Computed values

amorphous Ga-Zn oxide (Ga:Zn = 1:2), O atom (bonded to 4 Zn; 2.79 Å from the defect) at an O vacancy (charge +2; the missing O was bonded to 1 Ga and 3 Zn; nearest metals Ga at 2.1 Å, Zn at 2.3 Å, Zn at 2.4 Å, Zn at 2.5 Å and Zn at 3.2 Å)
functional: HSE06 on r2SCAN geometries
remark: such values missed their lab check; a learned potential made the glass
oxygen-17 quadrupolar coupling C_Q: -1.92 MHz

α-quartz SiO₂ [P3₂21, trigonal], sulfur incorporated on the oxygen sublattice paired with an oxygen vacancy defect, most stable configuration of each charge state
functional: HSE06 hybrid DFT
remark: not checked against measurements
relaxation volume of the defect with charge 0: 10.2 Å³
dE_f/dε for biaxial strain in the (001) plane, tension positive, q = 0: -40 meV/%
strain derivative of the defect formation energy for uniaxial stress along [100] (tensile strain positive), charge state 0, minimum over defect orientations: -62 meV/%
maximum ∂E_form/∂ε over orientations, uniaxial tension along [100] with lateral relaxation, charge state 0: 20 meV/%

Cu₃Al [Pmmn, orthorhombic], unsupported (100) film with a thickness of 1.26 nm, made, setting with b longer than a, 6-atomic-layer film
functional: PBEsol on rescaled r2SCAN geometries
remark: not checked against measurements
energy per atom relative to the bulk crystal at 0 K: 0.184 eV per atom
excess energy per unit nominal surface area at 0 K: 1.54 J m-2

ZrSiO4 [I41/amd], P on Si's site next to a vacancy of O, charge 0, spin 1/2, about Cs symmetry, nucleus: O with 1 Si at 1.63 Å and 2 Zr at 2.12 to 2.28 Å, 5.77 Å from the atom with the most spin
functional: r2SCAN on HSE06 geometries
remark: in a test radical the isotropic part was over 25% off the all-electron value
isotropic ¹⁷O hyperfine constant A_iso: -14.1 MHz
¹⁷O anisotropic HFCC A_aniso (A∥ = A_iso + 2A_aniso): -0.79 MHz

amorphous In-Ga-Zn oxide (In:Ga:Zn = 10:1:1), O atom (bonded to 2 In and 1 Ga; 2.75 Å from the defect) at interstitial H (charge +1; as a hydroxyl; nearest metals Zn at 2.5 Å, In at 2.7 Å, In at 2.8 Å, In at 2.8 Å and In at 3.4 Å)
functional: r2SCAN meta-GGA
remark: such values missed their lab check; a learned potential made the glass
oxygen-17 quadrupolar coupling C_Q: 4.84 MHz
quadrupolar asymmetry parameter ηQ: 0.47

HfO₂:Sc (Pca2₁, 12.5% cation-site substitution, 3.12% of O sites vacant for charge balance), Hf₂₈Sc₄O₆₂ SQS supercell, one configuration, matched to the polar phase's (111) plane at -2% biaxial strain, own lowest-energy orientation
functional: GGA-PBEsol
remark: not checked against measurements
calculated band gap Eg (counting any defect levels): 3.90 eV

elementary step SiH₂Cl₂* → SiH₂Cl* + Cl* on the Co/Si-terminated CoSi(100) surface precovered by 1.3 iPr-amd nm⁻², 1.56 nm² cell, iPr-amd: N,N'-diisopropylacetamidinate
functional: optB88-vdW//rev-vdW-DF2
remark: the same calculation in rev-vdW-DF2 missed its lab check on clean surfaces' barriers; the barrier may be too high, as the path starts above the reactants' lowest state
reverse reaction barrier with respect to separately adsorbed products: 0.90 eV
transition-state energy referenced to the vapor-phase reactant: -1.13 eV

clean hexagonal La₂O₃(0001), Cl atom (bonded to 3 La of the surface) of reacted SiCl4 (split into Cl3Si (on La and O) and Cl (on La)), adsorbed at an areal density of 0.83/nm²
functional: HSE06 ΔSCF on r2SCAN+rVV10 geometries
remark: its lab check passed, but had no case like this; other products may be lower; a little less sure, as it converged slowly
EB(Cl 2p3/2) (adsorbate-free surface E_vac = 0, calibrated to one experimental line): 202.32 eV